Computed values

According to dielectric-dependent r2SCAN hybrid on r2SCAN geometries, Si-site Sn in the core of the 90° Si-core Shockley partial in CSi (F-43m) (Burgers vector 1/6⟨112⟩, line along ⟨110⟩, glide plane (111), core structure: glide set, with the double-period reconstruction, one defect per 12.3 Å of line) (remark: the same calculation in r2SCAN missed its lab check in Si) has a binding energy to the dislocation (positive if they attract, charge 0) of 0.95 eV. According to HSE06 on r2SCAN geometries, Li_Ga at the perfect basal screw dislocation in GaN (P63mc) (Burgers vector 1/3⟨11-20⟩, line along ⟨11-20⟩, core structure: shuffle set, in the middle of a six-membered ring, one defect per 12.7 Å of line) (remark: the same calculation in r2SCAN missed its lab check in Si) has a binding energy to the dislocation (positive if they attract, charge -2) of 1.01 eV, a binding energy to the dislocation (positive if they attract, charge 0) of 1.81 eV and a binding energy to the dislocation (positive if they attract, charge -1) of 1.43 eV.